Computed values

Calculations on MoVSi2C4 [P3m1, trigonal] with GGA-PBEsol yield an enthalpy of formation of 0.08 eV atom⁻¹.

Calculations on GaIn2As2P [Cm, monoclinic] with r²SCAN (remark: without LO-TO splitting) yield an ω_max(Γ) of 343 cm⁻¹.